DFT results

[HSE06@PBE] Y2GeSiO7 (Cm), -1.5% biaxial strain in the (010) plane: computed lowest direct band-gap energy E_dir = 6.214 eV
[DFT-PBEsol] orthorhombic Ca2ZrTiO6 (Amm2, orthorhombic): volume per atom = 12.9 Å³ per atom
[PET-OMAD-S (machine-learned potential)] tetragonal ZnAl7 (P4/mmm, tetragonal): volume per atom = 16.0 Å³ per atom
[PBEsol+D3(BJ)] ZnCd3Te4 (P-43m): computed Eg = 0.91 eV
[DFT-PBEsol] rhombohedral MgScAlO4 (R3m, rhombohedral), +1.5% biaxial strain in the (0001) plane: E(ε) − E(0) = 4.478 meV per atom, average in-plane stress (σxx + σyy)/2 (tensile > 0) = 4.290 GPa
[rev-vdW-DF2] trigonal Ge2As2Te5 (P-3m1, trigonal): lattice constant a = 4.153 angstrom, c lattice constant = 16.64 angstrom, density = 6.235 g/cm³, avg. NN distance rNN = 2.916 angstrom, min. As–1NN distance = 2.860 angstrom, longest As–X distance (X = first-shell neighbor) = 3.032 angstrom; vs expt.: a = 4.084, c = 17.01 Å (trigonal), density 6.3 g/cm³ (trigonal, X-ray density)
[DFT (LDA)] orthorhombic Hf3SnO8 (Amm2, orthorhombic): lattice constant a = 3.516 angstrom, b lattice parameter = 7.103 angstrom, c lattice constant = 10.30 angstrom, density = 10.10 g/cm³, avg. NN distance rNN = 2.032 angstrom, min. Sn–1NN distance = 2.030 angstrom
[DFT-PBEsol] Li2CuIn (Fm-3m): density = 5.375 g/cm³, avg. NN distance rNN = 2.682 angstrom, lattice constant a = 6.194 angstrom, average Cu-site bond length (8 nearest neighbors) = 2.682 angstrom
[DFT (LDA)] orthorhombic InGa2As3 (Imm2, orthorhombic): ΔHf = -0.28 eV/atom
[PET-OMat-S (machine-learned potential)] SnSiO4 (Cmmm), +6.75% shear strain between [100] and [010]: E(ε) − E(0) = 9.949 meV per atom, tangential stress = 4.597 GPa
[PET-OMat-S (machine-learned potential)] rhombohedral Sc2InGa2N5 (R3m, rhombohedral): bulk elastic modulus = 188 GPa
[DFT-PBEsol] RuFeCS (Pmn21): net magnetic moment μ = 0.16 μB per atom
[PBE+U] MnHgO2 (P63/mmc): net magnetic moment μ = 0.86 μB per atom
[DFT-PBEsol] Ba2RuSnO6 (P4/mmm), on the lattice of Sr2RuSnO6: DOS within ~0.2 eV of EF = 0.437 states/eV per atom, spin polarisation near the Fermi level = 6.04 %, maximum atom-resolved spin moment = 0.223 μ_B
[DFT (LDA)] rhombohedral MgAg (R-3m, rhombohedral), -1.5% biaxial strain in the (0001) plane: lattice constant a = 2.937 angstrom, c lattice constant = 13.65 angstrom, density = 6.455 g/cm³, avg. NN distance rNN = 2.838 angstrom, min. Ag–1NN distance = 2.838 angstrom, longest Ag–X distance (X = first-shell neighbor) = 2.937 angstrom; vs expt.: unstrained MgAg (beta', Pm-3m): density 6.033 g/cm³ (single crystal, 300 K)
[DFT-PBE] ordered Mo0.5W0.5S2, 2D sheet, +4.5% uniaxial strain in its plane, at right angles to a shortest lattice vector: lattice constant a = 3.156 angstrom, b lattice parameter = 5.767 angstrom, avg. NN distance rNN = 2.416 angstrom, thickness between the outermost atoms = 3.097 angstrom, min. S–1NN distance = 2.415 angstrom, longest S–X distance (X = first-shell neighbor) = 2.466 angstrom